When an AlLu$_{3}$O$_{6}$(21$\bar{3}$4) slab in R$\bar{3}$ is calculated with r2SCAN, the surface energy σ is 1.49 J/m2. We ran r2SCAN+rVV10 on ReTe$_{2}$ in P$\bar{1}$ and found that its mass density is 9.36 g/cc, its decomposition energy (negative if stable) is 64 meV atom⁻¹ and its E$_{coh}$ is 4.35 eV per atom. When ReTe2 (orthorhombic, Pbca) is measured, the density is 9.712 g/cm³ (X-ray density).